* Sr2CaIr (Pnma): PET-OMat-S (machine-learned potential) shear modulus (Hill average) 16.47 GPa, Young's modulus (Hill average) 41.58 GPa, Poisson's ratio (Hill average) 0.262, longitudinal speed of sound in a polycrystal 3.193 km/s, transverse speed of sound in a polycrystal 1.813 km/s, elastic Debye temperature 185.7 K
* CuPd$_{4}$ (#69): MACE-MPA-0 (machine-learned potential) shear modulus (Hill average) 48.76 GPa, Young's modulus (Hill average) 131.0 GPa, elastic constant C11 221.1 GPa, elastic constant C12 72.02 GPa, elastic constant C13 125.5 GPa, elastic constant C33 167.8 GPa
* BaSr2Fe2SnO9 (P-3m1): r²SCAN shear modulus (Hill average) 94.60 GPa, Young's modulus (Hill average) 238.1 GPa, elastic constant C11 298.3 GPa, elastic constant C12 103.3 GPa, elastic constant C13 92.49 GPa, elastic constant C33 304.6 GPa
* BiCaO$_{3}$ (#148): PBEsol+D3 shear modulus (Hill average) 51.80 GPa, Young's modulus (Hill average) 134.9 GPa, elastic constant C11 205.1 GPa, elastic constant C12 98.75 GPa, elastic constant C13 74.14 GPa, elastic constant C33 144.2 GPa
* Ga$_{2}$Pt$_{2}$ScSr (#164): PET-OMat-S (machine-learned potential) shear modulus (Hill average) 24.90 GPa, Young's modulus (Hill average) 67.24 GPa, elastic constant C11 143.0 GPa, elastic constant C12 91.17 GPa, elastic constant C13 46.02 GPa, elastic constant C33 78.71 GPa
* Ni2BiSbO8 (Imm2): CHGNet 0.3.0 (machine-learned potential) shear modulus (Hill average) 33.51 GPa, Young's modulus (Hill average) 91.67 GPa, highest zone-centre vibration of the computed cell 620.9 cm⁻¹, energy of mixing from NiBiO4 and NiSbO4 in the I41md structure 3.084 meV/atom, Poisson's ratio (Hill average) 0.368, longitudinal speed of sound in a polycrystal 4.855 km/s
* SnHfLi$_{4}$Na$_{4}$O$_{8}$ (#2): MACE-MPA-0 (machine-learned potential) shear modulus (Hill average) 39.56 GPa, Young's modulus (Hill average) 98.01 GPa, highest zone-centre vibration of the computed cell 604.2 cm⁻¹, Poisson's ratio (Hill average) 0.239, longitudinal speed of sound in a polycrystal 5.348 km/s, transverse speed of sound in a polycrystal 3.133 km/s
* NaMg2AlSeS3 (Cm): r²SCAN shear modulus (Hill average) 15.88 GPa, Young's modulus (Hill average) 42.93 GPa, Poisson's ratio (Hill average) 0.352, longitudinal speed of sound in a polycrystal 5.368 km/s, transverse speed of sound in a polycrystal 2.566 km/s, elastic Debye temperature 299.7 K